DFT results

formula	space group	case	functional	remark	result
RuC	P-6m2	-	HSE	-	density of states within about 0.4 eV of the Fermi level 0.396 states/eV per atom
NbMoN	P4/nmm	-	DFT-LDA	-	density of states within about 0.4 eV of the Fermi level 0.319 states/eV per atom
MoWRhCo	Pmmm	1/1 superlattice	r2SCAN+rVV10	-	density of states within about 0.4 eV of the Fermi level 0.672 states/eV per atom
YNi2SiGe	Pma2	2/2 superlattice	r²SCAN	-	density of states within about 0.4 eV of the Fermi level 0.497 states/eV per atom
PdNiSi	P4/nmm	-	GGA-PBEsol	-	density of states within about 0.4 eV of the Fermi level 0.178 states/eV per atom
Sc3Sb2Te	P-3m1	-	vdW-DF3-opt1	-	density of states within about 0.4 eV of the Fermi level 0.454 states/eV per atom
Nb4MoCo3	P4/mmm	-	GGA-PBEsol	-	density of states within about 0.4 eV of the Fermi level 1.141 states/eV per atom
ZrAuGa	P63/mmc	-	DFT-LDA	-	density of states within about 0.4 eV of the Fermi level 0.628 states/eV per atom
TaNbIr6	P-3m1	2/2 superlattice	mBEEF	-	density of states within about 0.4 eV of the Fermi level 0.363 states/eV per atom
Au4TiCu	Amm2	1/1 superlattice	GGA-PBEsol	-	density of states within about 0.4 eV of the Fermi level 0.719 states/eV per atom; spin polarisation near the Fermi level 15.16 %; largest spin moment on one atom 0.415 μB
SnSb (tin antimonide)	Pmna	4/4 superlattice	GGA-PBEsol	-	density of states within about 0.4 eV of the Fermi level 0.483 states/eV per atom
TiFeIrGa	F-43m	-	DFT-LDA	-	density of states within about 0.4 eV of the Fermi level 0.362 states/eV per atom
BaAu2Al2	P4/nmm	-	GGA-PBEsol	-	density of states within about 0.4 eV of the Fermi level 0.577 states/eV per atom
Cs2Cd2PBi	P4mm	-	OFR2	-	density of states within about 0.4 eV of the Fermi level 0.111 states/eV per atom
NbSnAs	P4/nmm	-	r²SCAN	-	density of states within about 0.4 eV of the Fermi level 0.314 states/eV per atom
HfTaCr4	F-43m	-	GGA-PBEsol	-	density of states within about 0.4 eV of the Fermi level 0.732 states/eV per atom; shear modulus (Hill average) 89.75 GPa; Young's modulus (Hill average) 238.7 GPa; elastic constant C11 342.4 GPa; elastic constant C12 179.2 GPa; elastic constant C44 95.65 GPa
AlSe (aluminum monoselenide)	Fm-3m	-	MS-B86bl	-	density of states within about 0.4 eV of the Fermi level 0.407 states/eV per atom
Pd3Al	Pm-3m	-	OFR2	-	density of states within about 0.4 eV of the Fermi level 0.717 states/eV per atom
Mn2CoSn	F-43m	-	r²SCAN	-	density of states within about 0.4 eV of the Fermi level 0.784 states/eV per atom; spin polarisation near the Fermi level -54.31 %; largest spin moment on one atom 3.480 μB
Ti4ZnRh	P4/nmm	2/2 superlattice	v2-sregTM	-	density of states within about 0.4 eV of the Fermi level 0.701 states/eV per atom
Sr4Pt2AuZn	P-6m2	-	EV93	-	density of states within about 0.4 eV of the Fermi level 0.604 states/eV per atom
HfZrB	P2/m	1/1 superlattice	r²SCAN	-	density of states within about 0.4 eV of the Fermi level 0.561 states/eV per atom
VS2 (vanadium disulfide)	P-3m1	-	vdW-DF-cx	-	density of states within about 0.4 eV of the Fermi level 0.610 states/eV per atom
NiSi (nickel monosilicide)	Pmmn	-	DFT-LDA	-	density of states within about 0.4 eV of the Fermi level 0.282 states/eV per atom
Co4Al4GaGe	P-3m1	2/2 superlattice	r²SCAN	-	density of states within about 0.4 eV of the Fermi level 0.657 states/eV per atom
In8TeSeS2	Pmm2	2/2 superlattice	r2SCAN+SOC	doubtful	density of states within about 0.4 eV of the Fermi level 0.253 states/eV per atom
Hf2Ti2In2AlGa	Pmm2	1/1 superlattice	HSE	-	density of states within about 0.4 eV of the Fermi level 0.515 states/eV per atom
BaSrHgSn	P4/mmm	1 + 1 superlattice	TPSS	-	density of states within about 0.4 eV of the Fermi level 0.573 states/eV per atom
Cu3In	Pmmn	-	GGA-PBEsol	-	density of states within about 0.4 eV of the Fermi level 0.316 states/eV per atom
BaCaPt4Bi2Sb2	P21/m	2 + 2 superlattice	r²SCAN	-	density of states within about 0.4 eV of the Fermi level 0.463 states/eV per atom
HfZrSi2Se8	I-4	-	vdW-DF-C09	-	density of states within about 0.4 eV of the Fermi level 0.166 states/eV per atom
Y2Ag2SiGe	P-3m1	2/2 superlattice	HSE	doubtful: the k-mesh, or the interpolation on it, may be too coarse	density of states within about 0.4 eV of the Fermi level 0.230 states/eV per atom